Simulation summary

Compound & System & Method & Remark & ⁷¹Ga NMR quadrupolar coupling parameter C_Q [MHz] & EFG tensor asymmetry \\
\hline
amorphous form of InGaZnO$_{4}$ & Ga atom (bonded to 5 O; to 4 O without the defect; 3.22 Å from the defect) at an O vacancy holding one H (charge +1; as H on metal; the missing O was bonded to 2 Ga and 2 Zn; nearest metals Zn at 1.7 Å, Ga at 1.7 Å, Ga at 2.3 Å, Zn at 2.6 Å and Zn at 3.6 Å) & r2SCAN & such values missed their lab check; a learned potential made the glass & 29.8 & 0.31 \\